DFT results

Ca2GeO4 (space group P21/c); PBEsol; electron effective mass m*: 0.43 m₀
InKC2O6 (space group R-3); MACE-MPA-0+D3(BJ) (machine-learned potential); polycrystalline shear modulus in the Voigt-Reuss-Hill approximation: 24.11 GPa; Hill Young's modulus EH: 62.98 GPa; stiffness matrix element C11: 120.2 GPa; stiffness matrix element C12: 40.38 GPa; stiffness matrix element C13: 37.57 GPa; stiffness matrix element C33: 54.89 GPa
CH8N4O4Te (space group P-1), -2% isotropic strain within the (100) plane; r2SCAN+D3(BJ); mean atomic volume: 9.1 A^3/atom
MoCrV2 (space group P4/mmm); HISS; mean atomic volume: 13.0 A^3/atom
ZnCu3Te4 (space group P-43m); SevenNet-l3i5 (machine-learned potential); min. optical phonon freq. at Γ (imag. as negative): 38.50 cm⁻¹
Fe8Co3Pt2Ni3 (space group Amm2), +1.6% biaxial strain in the (100) plane; PET-OMat-S (machine-learned potential); mean atomic volume: 12.3 A^3/atom
Sn2Ta2O7 (space group C2/m), +3% biaxial strain in the (001) plane; HSE06; calculated smallest direct gap: 2.911 eV
MoNb5C3N3 (space group P3m1); EV93; DOS near EF (about ±0.4 eV): 0.406 states/eV per atom